Simulation summary

the neon–xenon neutral-atom pair in isolation (lowest state found, a positive value means Xe is the positive end of the dipole) was studied in scalar-relativistic r²SCAN, where its dipole at 0.2 Å internuclear separation equals 3.60 D, its dipole at 0.25 Å internuclear separation equals 2.38 D, its dipole at 0.3 Å internuclear separation equals 2.68 D, its dipole at 0.35 Å internuclear separation equals 1.25 D, its dipole at 0.4 Å internuclear separation equals -1.32 D and its dipole at 0.45 Å internuclear separation equals -1.04 D.
gaseous TiCl4(AsH3) (name: (arsine)tetrachlorotitanium) was studied in ωB97M-V//ωB97X-D3(BJ) (remark: not checked against measurements; far from the other functionals), where its EA_adiab equals 3.12 eV and its anion VDE equals 3.49 eV.